Q: What does GGA-PBEsol give for ordered PbS0.6Se0.4 (space group #166)?
A: The volume per atom is 26.7 A^3/atom.